Calculated properties

## Pt3Ni4 (space group R-3m), (11-20) surface plane, 4.0 Å film
PBEsol results
workfunction: 5.01 eV

## ordered Si1.5Ge0.5C (space group Pmn21), (110) surface plane, 8.9 Å film
r2SCAN results
workfunction: 4.41 eV

## eta-Mn3N2 (space group I4/mmm), (101) surface plane, 5.4 Å film
r2SCAN results
remark: not the ground state; doubtful: the run may have ended in a false, metastable or unconverged electronic or spin state
workfunction: 3.18 eV

## HfAgGe2 (space group P4/nmm), (100) surface plane, 5.8 Å film
TASK results
workfunction: 4.10 eV

## HfPd4Zn5 (space group P4/mmm), (110) surface plane, 6.5 Å film
HISS results
workfunction: 4.44 eV

## La2YSc (space group R3m), (11-20) surface plane, 5.3 Å film
BEEF-vdW results
workfunction: 3.02 eV

## Y2PtTe (space group R-3m), (11-20) surface plane, 4.1 Å film
r2SCAN+D3(BJ) results
workfunction: 3.46 eV

## ScNi, (110)-oriented film, about 9 Å thick, with Pd for the outermost Ni
vdW-DF-C09 results
workfunction: 3.36 eV

## Sc4RuAg3 (space group P4/mmm), (110) surface, 11.5 Å film
PBEsol results
workfunction: 3.74 eV

## MoCo3Al2 (space group P4/mmm), (101) surface, 7.9 Å film
HSE06 results
workfunction: 4.04 eV

## HfSbTe4 (space group C2/m), free-standing 2D crystal, 1 layer
optB86b-vdW results
workfunction: 5.38 eV

## YIr2P2, (100)-oriented film, about 8 Å thick (on the ordered crystal's own axes)
PBEsol results
workfunction: 4.29 eV

## Pd5In2Ge (space group Pbam), (100) surface plane, 14.0 Å film
HSE06 results
workfunction: 4.36 eV

## MgScPt (space group P-62m), (10-10) surface plane, 6.1 Å film
HSE06 results
workfunction: 3.53 eV

## VFePt2 (space group Pmmn), (100) surface plane, 6.4 Å film
MVS results
remark: doubtful
workfunction: 4.81 eV

## MnFeHfSi2 (space group I-4m2), (100) surface plane, 5.5 Å film
r2SCAN results
remark: doubtful
workfunction: 4.57 eV

## Ta4SnC2P (space group P-6m2), (11-20) surface, 8.1 Å film
r2SCAN results
workfunction: 4.21 eV

## MgV2Ir3 (space group P4/mmm), (101) surface plane, 8.2 Å film
HISS results
workfunction: 4.30 eV

## Sc5SbTe4 (space group I4/m), (100) surface plane, 9.2 Å film
PBEsol results
workfunction: 3.37 eV

## ordered Zr0.5Ti0.5As (space group R3m), (11-20) surface plane, 5.5 Å film
PBEsol results
workfunction: 4.19 eV

## Mg6AgAl (space group I4/mmm), (100) surface plane, 6.7 Å film
r2SCAN results
workfunction: 3.59 eV

## HfTi4N4 (space group I4/m), (001) surface plane, 6.3 Å film
r2SCAN results
workfunction: 2.58 eV

## ScPtAgZn (space group F-43m), (110) surface, 6.8 Å film
PBEsol results
workfunction: 4.16 eV

## Ni2Si, (100) film, about 8 Å thick, with Co for the outermost Ni
SCAN+rVV10 results
workfunction: 4.71 eV